{"compound": "HgZn₂Te₃", "space_group": "#156", "method": "PBEsol", "remark": "without LO-TO splitting", "highest-frequency Γ mode without LO–TO splitting [1/cm]": 185}
{"compound": "Na₂AcLuTe₄", "space_group": "#10", "method": "HSE06", "remark": "without LO-TO splitting", "highest-frequency Γ mode without LO–TO splitting [1/cm]": 154}
{"compound": "CdSnZn2Te4", "space_group": "I-4", "system": "+1.5% uniaxial strain along [001]", "method": "r2SCAN", "remark": "without LO-TO splitting", "highest-frequency Γ mode without LO–TO splitting [1/cm]": 170}
{"compound": "Ca8CdPd3", "space_group": "P422", "method": "PBEsol", "remark": "without LO-TO splitting", "highest-frequency Γ mode without LO–TO splitting [1/cm]": 211}